We ran r²SCAN-D4//ωB97X-D3(BJ) on the gas-phase dissociative ionization e⁻ + SiHMe(OEt) → SiH(OEt)⁺ + CH3 + 2 e⁻ (remark: not checked against measurements) and found that its thermochemical onset at 0 K is 10.39 eV.